Calculated properties

| formula | space group | theory | volume [Å³/atom] |
|---|---|---|---|
| RhSiTh | I4_1md, tetragonal | DFT (r2SCAN) | 20.8 |